DFT results

Measurements on SrF2 (Fm-3m) find a shear modulus of 35 GPa and a Young's modulus of 90 GPa (cubic, polycrystal, 293 K). Within r2SCAN meta-GGA, strontiofluorite (strontium fluoride) is found to have a shear modulus of 36 GPa and a Young's modulus of 92 GPa.
Within r2SCAN meta-GGA, WRe₂OsC₂ (P3m1) is found to have a shear modulus of 259 GPa and a Young's modulus of 642 GPa.
La₃MnN₅ (I4/mcm) was studied in r2SCAN meta-GGA, where its shear modulus equals 67 GPa and its Young's modulus equals 173 GPa.
Li₂AgF₆ (P1̄) was studied in r2SCAN meta-GGA, where its shear modulus equals 10 GPa and its Young's modulus equals 27 GPa.